Hg3SeTe2 [No. 156]
functional: DFT-LDA
remark: doubtful: the k-mesh, or the interpolation on it, may be too coarse
isotropic shear modulus μ (Hill approximation): 11.63 GPa
polycrystalline Young's modulus (Hill): 32.61 GPa
elastic modulus C11: 75.23 GPa
transverse sound velocity vt of the polycrystalline aggregate: 1.196 km s⁻¹
Debye temperature ΘD from the average sound velocity: 127.2 K